Within PET-MAD-S 1.6 (machine-learned potential), orthorhombic Hg3STe2 (space group Cmc21, #36) is found to have an atomic volume of 32.1 A^3/atom.

orthorhombic Ga6AlAsSb6 (space group Imm2, #44) (-1% uniaxial strain along [100]) was studied in PET-OMAD-S (machine-learned potential), where its atomic volume equals 27.5 A^3/atom.

Within DFT (r2SCAN), monoclinic Na2Al2SSe3 (space group C2, #5) is found to have an atomic volume of 25.2 A^3/atom.

trigonal RaP2O6 (space group P-31m, #162) was studied in DFT (r2SCAN), where its atomic volume equals 12.2 A^3/atom.

rhombohedral CoPt2Al4 (space group R-3m, #166) (+1.2% biaxial strain in the (0001) plane) was studied in DFT (PBEsol), where its atomic volume equals 14.7 A^3/atom.

Within DFT (r2SCAN), Y2ScAlO6 (space group C2/m) is found to have an atomic volume of 11.3 A^3/atom.

Within PET-OMat-S (machine-learned potential), trigonal WNb2AlC2 (space group P3m1, #156) is found to have an atomic volume of 13.3 A^3/atom.

Within r²SCAN+SOC, TaPt6Si4 (space group P-6m2) is found to have an atomic volume of 15.1 A^3/atom.